the aqueous cleavage of the Si-Si bond of Si(SiH3)(OH)2-SiH3 (a cluster model of silicon) by F⁻, 2 further explicit waters, etchant at 1 mol/L, associative path | DLPNO-CCSD(T)/CBS//B3LYP-D4 plus ωB97M-V/SMD solvation (remark: this method missed its lab check) | Gibbs energy barrier at 25 °C (largest rise from the reactants or any minimum reached first) 35.7 kJ/mol | log10 of the Eyring rate per bond in s⁻¹ (25 °C, 1 mol/L of etchant) 6.5
aqueous cleavage of the Ge-Ge bond of Ge(OH)-Ge at a corner of a ten-atom cage cut from germanium and capped with H, as on a (111) face (a cluster model of germanium) by F⁻, microsolvated by 3 additional H2O, c(etchant) = 1 mol/L, direct path without an adduct | LC-ωPBE-D3(BJ)/SMD//B3LYP-D4 (remark: this method missed its lab check; ωB97M-V's barriers for Ge and SiGe are far above those from measured etch rates) | Gibbs energy barrier at 25 °C (largest rise from the reactants or any minimum reached first) 158.5 kJ/mol | log10 of the Eyring rate per bond in s⁻¹ (25 °C, 1 mol/L of etchant) -15.0
Si-Br scission by OH⁻ (aq., Si(SiH3)3-Br cluster for post-halogen-etch Si), microsolvated with 1 extra H2O, 1 mol·L⁻¹ etchant, adduct-free direct route | DLPNO-CCSD(T)/CBS//B3LYP-D4 plus ωB97M-V/SMD solvation (remark: this method missed its lab check; rough, as its top isn't a saddle; with so few waters the barrier may be far off) | Gibbs energy barrier at 25 °C (largest rise from the reactants or any minimum reached first) 32.9 kJ/mol | log10 of the Eyring rate per bond in s⁻¹ (25 °C, 1 mol/L of etchant) 7.0
Ge–Ge bond scission in the Ge model cluster Ge(GeH3)(OH)F–GeH3 by F⁻(aq), 3 additional explicit water molecules, 1 M etchant, associative mechanism | r2SCAN-D4/SMD//B3LYP-D4 (remark: this method missed its lab check; ωB97M-V's barriers for Ge and SiGe are far above those from measured etch rates) | Gibbs energy barrier at 25 °C (largest rise from the reactants or any minimum reached first) 122.4 kJ/mol | log10 of the Eyring rate per bond in s⁻¹ (25 °C, 1 mol/L of etchant) -8.7